| Crystal | Space group | Functional | Transverse speed of sound in a polycrystal [km/s] | Elastic Debye temperature [K] |
|---|---|---|---|---|
| Na3In2CoO6 | C2/m | PET-OMat-S (machine-learned potential) | 3.368 | 486.6 |